Q: What does PBE give for GeSSe (Cc) (remark: doubtful)?
A: The mean electron mass is 1.03 electron masses.